Computed values

In3Ga5Se5S3 in P3m1
functional: PET-OMat-S+D3(BJ) (machine-learned potential)
mean atomic volume: 25.1 Å^3/atom

NbSeS in P-3m1, trigonal, P-3m1 site ordering, fraction of unlike pairs = 38%
functional: rev-vdW-DF2
formation energy: -1.02 eV atom⁻¹

InPd5Sb in P4/mmm, tetragonal
functional: HSE06
DOS near E_F (about ±0.2 eV): 0.138 states/eV per atom

SnY4La4Ge3O2 in Amm2, orthorhombic
functional: r2SCAN
mean atomic volume: 25.1 Å^3/atom

In2S3 in Pnma
functional: r²SCAN+D3(BJ)
density ρ: 4.263 g/cc
⟨d_NN⟩: 2.515 Å
cell length a: 14.06 Å
lattice constant b: 3.791 Å
lattice constant c: 9.526 Å
average In-site bond length (7 nearest neighbors): 2.856 Å
expt.: In2S3 (I41/amd): density 4.63 g/cm³

C6H5I2N in P212121, +1% biaxial strain in the (010) plane
functional: PBEsol+D3
effective mass of electrons: 1.72 m_0

rutile tin(IV) oxide, biaxially strained by -3% in the (100) plane
functional: MACE-MPA-0 (machine-learned potential)
E(ε) − E(0): 18.05 meV per atom
direction-averaged in-plane stress σ_ip (positive for tension): -7.677 GPa

NbCsI5Cl in P1, triclinic
functional: GW (G0W0 from r²SCAN)
computed band-gap energy: 1.63 eV